Relaxed structures from a DFT study of Na on Cd's site at the Cd core of the Frank partial of interstitial type in CdTe (F-43m)

They can include metastable forms and reference structures, such as a clean host or a free molecule. Learned potentials proposed many of the starting structures, and made any amorphous part.

The defect in the dipole's cell (Cd311NaTe312, charge -1), relaxed in r2SCAN:
624
Lattice="24.1519 -24.6526 0.0031 23.9229 24.6526 -0.1369 0 0 18.5481" pbc="T T T"
Na 33.75 0.496 -0.079
Cd 41.625 2.266 -0.08
Te 33.547 3.589 -0.087
Cd 28.058 4.221 -0.053
Cd 35.824 5.226 -0.066
Te 19.871 7.135 -0.055
Te 28.049 7.088 -0.083
Cd 22.598 8.01 -0.07
Cd 30.716 8.135 -0.104
Te 22.68 10.863 -0.089
Te 30.758 11.013 -0.118
Cd 25.375 11.791 -0.103
Cd 17.418 12.187 -0.069
Te 27.931 -15.615 -0.027
Cd 30.62 -14.762 -0.022
Te 14.692 -12.492 0.008
Te 30.632 -11.948 -0.025
Te 22.635 -11.829 -0.026
Cd 33.402 -11.343 -0.025
Cd 17.262 -11.248 -0.01
Cd 25.303 -10.856 -0.029
Te 9.507 -9.472 -0.001
Te 33.361 -8.498 -0.028
Te 17.362 -8.402 -0.008
Cd 12.056 -8.163 0.022
Te 25.334 -8.019 -0.03
Cd 36.141 -7.946 -0.016
Cd 19.939 -7.162 -0.022
Cd 28.04 -7.12 -0.029
Te 12.226 -5.334 0.05
Cd 6.768 -5.103 0.011
Te 36.082 -5.087 0.034
Te 19.964 -4.301 -0.02
Te 28.091 -4.28 -0.028
Cd 30.823 -3.384 -0.022
Cd 22.643 -3.308 -0.025
Te 6.72 -2.283 -0.003
Te 30.859 -0.553 -0.019
Te 22.61 -0.451 -0.03
Cd 17.058 0.313 -0.027
Cd 25.337 0.456 -0.021
Te 17.021 3.326 0.025
Te 25.318 3.313 -0.047
Cd 19.752 4.252 -0.029
Te 11.86 8.553 0.028
Cd 14.699 8.773 -0.023
Te 14.64 11.638 -0.038
Cd 11.829 5.797 0.299
Cd 37.627 1.975 0.955
Cd 40.505 -1.346 2.038
Te 8.085 1.555 2.008
Te 43.126 -2.334 2.118
Cd 13.675 -1.036 2.096
Cd 45.499 2.393 2.136
Cd 39.941 5.745 2.144
Cd 24.13 23.229 2.149
Te 40.243 -5.816 2.194
Cd 42.985 -5.139 2.175
Te 16.006 -4.68 2.239
Cd 8.066 -1.243 2.224
Cd 29.485 0.4 2.248
Te 40.252 1.426 2.202
Cd 5.382 2.395 2.177
Te 12.864 4.105 2.237
Cd 32.136 4.357 2.232
Te 37.386 4.503 2.182
Te 23.966 7.077 2.25
Te 32.082 7.262 2.235
Cd 26.677 8.012 2.235
Cd 34.553 8.716 2.188
Te 26.731 10.867 2.216
Te 34.682 11.565 2.197
Cd 21.378 11.866 2.231
Cd 29.393 11.905 2.204
Te 21.413 14.702 2.206
Te 29.455 14.761 2.19
Cd 24.103 15.604 2.196
Cd 16.089 16.027 2.224
Cd 32.044 15.964 2.188
Te 24.108 18.436 2.173
Cd 26.758 19.419 2.176
Te 24.213 -23.254 2.273
Te 21.397 -19.442 2.297
Cd 24.016 -18.421 2.291
Te 16.015 -16.08 2.31
Te 31.928 -15.751 2.285
Te 23.967 -15.595 2.292
Cd 18.604 -14.912 2.3
Cd 26.622 -14.631 2.287
Te 34.69 -12.355 2.318
Te 18.658 -12.074 2.303
Te 26.639 -11.803 2.291
Cd 13.29 -11.746 2.337
Cd 21.267 -10.93 2.294
Cd 29.341 -10.927 2.291
Te 37.433 -9.06 2.296
Te 21.312 -8.082 2.293
Te 29.373 -8.097 2.29
Cd 15.945 -7.539 2.281
Cd 32.126 -7.34 2.283
Cd 23.983 -7.082 2.292
Te 8.227 -5.857 2.305
Te 32.164 -4.485 2.282
Te 24.027 -4.234 2.288
Cd 18.562 -3.398 2.3
Cd 26.74 -3.314 2.286
Te 2.847 -2.398 2.313
Te 18.503 -0.511 2.299
Te 26.736 -0.462 2.295
Cd 21.208 0.471 2.284
Te 21.17 3.333 2.288
Te 29.453 3.291 2.264
Cd 23.915 4.221 2.272
Cd 15.652 4.589 2.267
Te 5.056 5.207 2.269
Cd 7.701 6.096 2.276
Te 15.844 7.505 2.282
Cd 18.598 8.217 2.263
Te 18.649 11.073 2.25
Cd 13.346 12.737 2.282
Te 13.428 -8.905 2.362
Cd 10.803 -4.601 2.364
Cd 34.962 -3.811 2.412
Te 35.054 -0.945 2.425
Cd 10.542 9.477 2.379
Te 10.88 -1.761 2.458
Cd 37.092 -0.088 4.173
Te 39.153 -2.071 4.402
Cd 44.391 -1.411 4.449
Cd 11.787 5.472 4.445
Cd 25.515 -22.239 4.543
Cd 38.938 -4.844 4.528
Te 4.015 1.444 4.477
Te 44.274 1.395 4.453
Cd 41.604 2.265 4.526
Cd 8.976 2.362 4.538
Te 33.538 3.302 4.541
Cd 35.865 5.002 4.538
Te 41.385 5.074 4.471
Te 35.972 7.884 4.471
Cd 38.488 9.257 4.489
Te 22.684 10.863 4.547
Te 30.753 11.015 4.532
Cd 25.378 11.797 4.533
Cd 33.293 12.34 4.522
Te 25.43 14.643 4.512
Te 17.377 14.99 4.544
Cd 28.089 15.648 4.507
Cd 20.118 15.707 4.523
Te 20.13 18.525 4.492
Te 28.109 18.489 4.485
Cd 22.809 19.417 4.491
Te 22.871 22.245 4.465
Te 25.308 -19.413 4.6
Cd 20.068 -18.527 4.616
Cd 27.942 -18.44 4.592
Te 20.009 -15.711 4.621
Te 27.928 -15.62 4.599
Cd 30.612 -14.762 4.585
Cd 22.635 -14.655 4.613
Te 14.7 -12.547 4.635
Te 30.633 -11.946 4.607
Te 22.638 -11.822 4.615
Cd 33.394 -11.304 4.632
Cd 17.249 -11.243 4.61
Cd 25.307 -10.847 4.611
Te 33.364 -8.468 4.61
Te 17.342 -8.392 4.597
Te 25.347 -8.008 4.61
Cd 36.152 -7.956 4.627
Cd 19.932 -7.181 4.611
Cd 28.053 -7.1 4.608
Cd 6.798 -5.072 4.601
Te 19.973 -4.319 4.599
Te 28.112 -4.255 4.608
Cd 14.692 -3.938 4.633
Cd 30.866 -3.425 4.595
Cd 22.648 -3.31 4.601
Te 6.841 -2.241 4.567
Cd 4.156 -1.375 4.601
Te 22.623 -0.453 4.596
Te 30.862 -0.543 4.617
Cd 33.613 0.295 4.579
Cd 17.107 0.41 4.625
Cd 25.346 0.458 4.606
Te 25.319 3.313 4.593
Te 16.974 3.365 4.586
Cd 28.055 4.22 4.569
Cd 19.733 4.251 4.596
Te 8.979 5.166 4.6
Te 19.869 7.134 4.584
Te 28.044 7.087 4.557
Cd 22.597 8.009 4.568
Cd 30.707 8.142 4.556
Te 11.844 8.314 4.631
Cd 14.651 8.739 4.584
Te 14.604 11.6 4.601
Cd 17.384 12.16 4.564
Te 9.502 -9.47 4.654
Cd 12.029 -8.116 4.682
Te 36.119 -5.095 4.693
Te 14.588 -1.078 4.685
Te 12.138 -5.28 4.754
Te 11.719 1.761 4.941
Cd 11.557 -1.099 5.084
Cd 37.716 1.94 5.777
Cd 40.544 -1.355 6.726
Cd 45.558 2.385 6.744
Te 40.254 -5.824 6.847
Cd 42.996 -5.151 6.822
Te 43.154 -2.348 6.785
Te 7.678 1.398 6.801
Cd 39.955 5.761 6.791
Te 32.105 7.176 6.846
Cd 34.574 8.652 6.794
Te 34.694 11.508 6.82
Cd 29.384 11.906 6.85
Te 21.414 14.699 6.839
Te 29.443 14.76 6.832
Cd 24.104 15.603 6.827
Cd 32.023 15.977 6.83
Te 24.124 18.436 6.803
Cd 26.775 19.427 6.798
Cd 24.154 23.247 6.763
Te 24.287 -23.234 6.882
Te 21.397 -19.451 6.928
Te 29.211 -19.399 6.922
Cd 24.013 -18.427 6.914
Te 31.912 -15.71 6.916
Te 23.973 -15.6 6.926
Cd 18.594 -14.896 6.931
Cd 26.632 -14.641 6.923
Te 34.696 -12.397 6.927
Te 18.645 -12.059 6.933
Te 26.639 -11.811 6.927
Cd 21.26 -10.927 6.933
Cd 29.339 -10.937 6.927
Te 37.435 -9.065 6.939
Te 21.309 -8.078 6.932
Te 29.37 -8.102 6.927
Cd 15.973 -7.612 6.945
Cd 32.122 -7.351 6.932
Cd 23.981 -7.077 6.926
Te 16.093 -4.758 6.931
Te 32.149 -4.492 6.932
Te 24.024 -4.228 6.925
Cd 18.608 -3.387 6.918
Cd 26.739 -3.314 6.923
Te 2.875 -2.388 6.903
Te 18.547 -0.507 6.92
Te 26.748 -0.46 6.927
Cd 29.488 0.428 6.933
Cd 21.237 0.476 6.913
Te 40.365 1.423 6.876
Cd 5.072 2.445 6.878
Te 21.16 3.338 6.915
Te 29.446 3.296 6.9
Cd 23.905 4.225 6.905
Cd 32.158 4.26 6.863
Te 37.398 4.516 6.859
Cd 7.718 6.152 6.907
Te 23.963 7.079 6.888
Te 15.818 7.489 6.916
Cd 26.671 8.012 6.872
Cd 18.591 8.212 6.899
Cd 10.544 9.416 6.92
Te 26.725 10.866 6.855
Te 18.64 11.066 6.882
Cd 21.372 11.861 6.862
Cd 13.343 12.733 6.925
Cd 16.092 16.019 6.866
Te 16.005 -16.068 6.951
Cd 13.296 -11.788 6.952
Te 13.442 -8.947 6.971
Te 8.163 -5.845 6.953
Cd 34.937 -3.821 7.01
Cd 8.084 -1.414 6.953
Te 34.887 -0.895 7.013
Cd 15.914 4.541 6.976
Cd 10.694 -4.523 7.087
Te 12.985 4.721 7.102
Te 10.758 -1.752 7.602
Te 12.019 2.138 7.649
Cd 37.025 0.031 8.714
Te 14.539 -0.915 8.818
Cd 9.221 2.52 8.806
Te 39.039 -2.047 9.002
Cd 44.438 -1.414 9.101
Te 44.35 1.394 9.08
Te 41.396 5.089 9.118
Te 35.966 7.894 9.122
Cd 38.484 9.265 9.138
Cd 33.299 12.316 9.133
Cd 28.069 15.644 9.144
Te 20.155 18.529 9.134
Te 28.073 18.48 9.132
Cd 22.833 19.422 9.123
Te 22.918 22.249 9.093
Cd 25.45 -22.226 9.245
Te 25.292 -19.402 9.24
Cd 20.08 -18.515 9.249
Cd 27.927 -18.431 9.241
Te 20.007 -15.702 9.248
Te 27.932 -15.614 9.246
Cd 22.637 -14.657 9.243
Te 30.636 -11.945 9.248
Te 22.638 -11.824 9.247
Cd 33.407 -11.342 9.249
Cd 25.307 -10.847 9.244
Te 33.364 -8.493 9.245
Te 25.344 -8.009 9.244
Cd 28.05 -7.106 9.244
Cd 38.927 -4.83 9.16
Te 28.104 -4.259 9.245
Cd 14.666 -3.76 9.157
Cd 22.645 -3.309 9.247
Te 22.619 -0.451 9.24
Cd 17.054 0.31 9.245
Cd 25.346 0.457 9.243
Te 3.935 1.431 9.229
Cd 41.701 2.293 9.183
Te 25.314 3.312 9.225
Te 33.544 3.312 9.206
Cd 28.046 4.224 9.217
Cd 19.748 4.251 9.243
Cd 35.876 5.02 9.211
Te 9.058 5.26 9.216
Te 19.865 7.134 9.218
Te 28.047 7.086 9.189
Cd 22.59 8.011 9.202
Cd 30.728 8.1 9.162
Cd 14.7 8.766 9.25
Te 22.672 10.864 9.185
Te 30.762 10.982 9.153
Te 14.645 11.63 9.232
Cd 25.366 11.793 9.169
Cd 17.422 12.182 9.207
Te 25.414 14.637 9.151
Te 17.4 15.007 9.183
Cd 20.142 15.714 9.162
Cd 30.621 -14.759 9.252
Te 14.687 -12.539 9.282
Cd 17.249 -11.268 9.263
Te 9.508 -9.491 9.27
Te 17.361 -8.417 9.266
Cd 12.054 -8.172 9.293
Cd 36.143 -7.942 9.256
Cd 19.936 -7.168 9.251
Te 12.225 -5.341 9.322
Cd 6.761 -5.098 9.284
Te 36.098 -5.074 9.308
Te 19.967 -4.305 9.253
Cd 30.853 -3.43 9.252
Te 6.718 -2.279 9.27
Cd 4.055 -1.388 9.257
Te 30.842 -0.545 9.278
Cd 33.571 0.34 9.277
Te 17.018 3.323 9.298
Te 11.86 8.553 9.301
Cd 11.827 5.797 9.571
Cd 37.76 1.928 10.438
Cd 40.492 -1.349 11.292
Te 8.08 1.557 11.282
Te 43.117 -2.338 11.396
Cd 13.674 -1.037 11.366
Cd 45.515 2.402 11.423
Cd 39.95 5.75 11.438
Cd 34.562 8.675 11.437
Cd 32.04 15.965 11.449
Cd 24.138 23.23 11.434
Te 40.254 -5.812 11.472
Cd 42.999 -5.144 11.45
Te 16.006 -4.685 11.51
Cd 8.064 -1.241 11.498
Te 40.397 1.43 11.488
Cd 5.376 2.394 11.451
Te 29.44 3.3 11.541
Te 12.863 4.107 11.511
Cd 23.909 4.223 11.545
Cd 32.15 4.272 11.53
Te 37.395 4.498 11.527
Cd 15.652 4.587 11.541
Te 5.053 5.206 11.541
Cd 7.699 6.095 11.549
Te 23.958 7.078 11.521
Te 32.101 7.186 11.484
Cd 26.667 8.013 11.503
Cd 18.597 8.214 11.54
Te 26.726 10.867 11.485
Te 18.649 11.07 11.527
Te 34.689 11.529 11.455
Cd 21.377 11.864 11.509
Cd 29.386 11.908 11.458
Cd 13.349 12.724 11.55
Te 21.415 14.7 11.486
Te 29.451 14.762 11.455
Cd 24.104 15.602 11.474
Cd 16.096 16.03 11.498
Te 24.111 18.434 11.452
Cd 26.759 19.421 11.454
Te 24.225 -23.253 11.553
Te 21.396 -19.437 11.571
Cd 24.017 -18.421 11.564
Te 16.008 -16.078 11.589
Te 31.927 -15.752 11.558
Te 23.968 -15.595 11.564
Cd 18.601 -14.913 11.574
Cd 26.623 -14.631 11.559
Te 34.691 -12.356 11.592
Te 18.655 -12.075 11.578
Cd 13.29 -11.761 11.602
Te 26.637 -11.803 11.564
Cd 21.265 -10.931 11.566
Cd 29.339 -10.929 11.564
Te 37.444 -9.073 11.552
Te 13.429 -8.918 11.631
Te 21.313 -8.082 11.567
Te 29.368 -8.097 11.565
Cd 15.944 -7.545 11.551
Cd 32.125 -7.363 11.565
Cd 23.984 -7.082 11.565
Te 8.225 -5.856 11.573
Cd 10.801 -4.6 11.633
Te 32.141 -4.5 11.574
Te 24.03 -4.233 11.561
Cd 34.918 -3.791 11.627
Cd 18.561 -3.401 11.571
Cd 26.743 -3.318 11.57
Te 2.854 -2.397 11.593
Te 34.909 -0.874 11.61
Te 18.501 -0.514 11.569
Te 26.739 -0.463 11.564
Cd 29.471 0.432 11.597
Cd 21.206 0.47 11.552
Te 21.166 3.332 11.559
Te 15.843 7.503 11.557
Te 10.878 -1.76 11.728
Cd 10.541 9.476 11.652
Te 39.078 -2.05 13.625
Cd 36.922 -0.157 13.619
Cd 44.388 -1.415 13.722
Te 44.302 1.394 13.742
Cd 11.785 5.473 13.719
Te 22.868 22.243 13.742
Cd 25.516 -22.239 13.829
Cd 38.925 -4.83 13.792
Te 6.845 -2.242 13.843
Te 4.016 1.443 13.756
Cd 8.976 2.361 13.811
Te 41.396 5.082 13.762
Te 28.04 7.089 13.82
Te 35.963 7.911 13.755
Cd 22.598 8.008 13.846
Cd 30.7 8.149 13.773
Cd 38.488 9.266 13.772
Te 22.685 10.862 13.824
Te 30.752 11.02 13.778
Cd 25.38 11.796 13.807
Cd 17.384 12.16 13.84
Cd 33.291 12.345 13.763
Te 25.432 14.642 13.788
Te 17.378 14.99 13.819
Cd 28.091 15.646 13.778
Cd 20.119 15.706 13.801
Te 20.132 18.525 13.773
Te 28.112 18.487 13.76
Cd 22.812 19.415 13.77
Te 25.307 -19.414 13.874
Cd 20.079 -18.521 13.896
Cd 27.941 -18.442 13.866
Te 20.013 -15.707 13.892
Te 27.925 -15.623 13.872
Cd 30.61 -14.767 13.858
Cd 22.639 -14.653 13.885
Te 14.698 -12.539 13.909
Te 30.629 -11.951 13.879
Te 22.637 -11.821 13.888
Cd 33.39 -11.314 13.908
Cd 17.248 -11.241 13.885
Cd 25.307 -10.848 13.885
Te 9.501 -9.466 13.913
Te 33.358 -8.479 13.892
Te 17.341 -8.39 13.87
Cd 12.03 -8.115 13.945
Te 25.343 -8.01 13.885
Cd 36.15 -7.981 13.87
Cd 19.931 -7.181 13.884
Cd 28.05 -7.104 13.888
Cd 6.801 -5.073 13.874
Te 36.11 -5.125 13.879
Te 19.971 -4.319 13.872
Te 28.105 -4.259 13.892
Cd 14.692 -3.937 13.902
Cd 30.86 -3.438 13.906
Cd 22.646 -3.311 13.875
Cd 4.161 -1.375 13.881
Te 30.818 -0.551 13.93
Te 22.613 -0.455 13.864
Cd 33.534 0.327 13.879
Cd 17.107 0.41 13.897
Cd 25.333 0.46 13.874
Cd 41.646 2.28 13.866
Te 25.313 3.314 13.863
Te 33.529 3.322 13.862
Te 16.974 3.365 13.86
Cd 28.046 4.224 13.867
Cd 19.733 4.251 13.871
Cd 35.856 5.041 13.875
Te 8.977 5.166 13.873
Te 19.869 7.134 13.86
Te 11.844 8.315 13.905
Cd 14.652 8.738 13.86
Te 14.604 11.599 13.876
Te 12.138 -5.278 14.022
Te 14.588 -1.078 13.953
Te 11.719 1.763 14.212
Cd 11.556 -1.098 14.354
Cd 37.717 2.054 14.873
Te 43.113 -2.338 16.042
Cd 40.49 -1.357 15.951
Te 35.107 -1.045 16.001
Cd 45.559 2.384 16.048
Cd 24.155 23.245 16.038
Te 40.239 -5.818 16.109
Cd 42.982 -5.142 16.092
Te 7.681 1.397 16.076
Te 40.295 1.421 16.14
Cd 39.949 5.78 16.07
Te 32.073 7.27 16.095
Cd 26.68 8.012 16.146
Cd 34.548 8.715 16.053
Te 26.731 10.867 16.126
Te 34.681 11.562 16.083
Cd 21.375 11.861 16.139
Cd 29.392 11.904 16.109
Te 21.416 14.699 16.117
Te 29.449 14.759 16.1
Cd 24.107 15.602 16.105
Cd 16.081 16.023 16.133
Cd 32.029 15.976 16.096
Te 24.126 18.435 16.081
Cd 26.779 19.423 16.075
Te 24.287 -23.235 16.168
Te 21.403 -19.452 16.208
Te 29.211 -19.399 16.197
Cd 24.018 -18.427 16.191
Te 16.017 -16.05 16.227
Te 31.911 -15.711 16.19
Te 23.972 -15.601 16.2
Cd 18.607 -14.888 16.205
Cd 26.631 -14.644 16.197
Te 34.695 -12.4 16.204
Te 18.648 -12.052 16.207
Cd 13.294 -11.766 16.221
Te 26.636 -11.815 16.201
Cd 21.263 -10.925 16.206
Cd 29.337 -10.944 16.201
Te 37.426 -9.063 16.204
Te 13.44 -8.928 16.241
Te 21.306 -8.077 16.206
Te 29.365 -8.112 16.202
Cd 15.974 -7.603 16.217
Cd 32.114 -7.351 16.212
Cd 23.978 -7.079 16.201
Te 8.168 -5.845 16.225
Te 16.091 -4.75 16.204
Te 32.151 -4.5 16.224
Te 24.014 -4.232 16.2
Cd 34.964 -3.9 16.215
Cd 18.608 -3.384 16.191
Cd 26.729 -3.316 16.211
Te 2.875 -2.391 16.179
Cd 8.088 -1.415 16.229
Te 18.545 -0.504 16.193
Te 26.708 -0.464 16.197
Cd 21.236 0.477 16.187
Cd 5.075 2.446 16.155
Te 21.162 3.338 16.189
Te 29.442 3.293 16.174
Cd 23.908 4.223 16.184
Cd 32.119 4.372 16.159
Te 37.405 4.542 16.174
Cd 7.719 6.152 16.182
Te 23.97 7.077 16.162
Te 15.819 7.492 16.193
Cd 18.593 8.213 16.176
Cd 10.544 9.414 16.195
Te 18.642 11.068 16.158
Cd 13.341 12.736 16.198
Cd 29.446 0.405 16.288
Cd 15.915 4.543 16.251
Cd 10.698 -4.521 16.358
Te 12.986 4.722 16.376
Te 10.762 -1.75 16.874
Te 12.022 2.139 16.919
Cd 37.025 -0.08 17.909
Te 14.54 -0.91 18.097
Cd 9.223 2.521 18.08
Te 39.07 -2.068 18.282
Cd 38.898 -4.852 18.426
Cd 14.667 -3.755 18.433
Cd 44.417 -1.411 18.353
Te 44.293 1.396 18.357
Te 41.399 5.073 18.385
Te 35.969 8.044 18.391
Cd 38.521 9.325 18.412
Cd 33.297 12.337 18.414
Te 25.421 14.636 18.426
Cd 28.079 15.636 18.42
Cd 20.134 15.72 18.434
Te 20.142 18.537 18.404
Te 28.079 18.474 18.407
Cd 22.824 19.424 18.395
Te 22.899 22.252 18.359
Cd 25.458 -22.226 18.525
Te 25.295 -19.403 18.517
Cd 20.078 -18.523 18.525
Cd 27.929 -18.431 18.517
Te 20.007 -15.708 18.523
Cd 22.636 -14.662 18.519
Cd 4.059 -1.39 18.531
Te 3.94 1.429 18.505
Te 9.06 5.261 18.491
Te 17.392 15.013 18.453
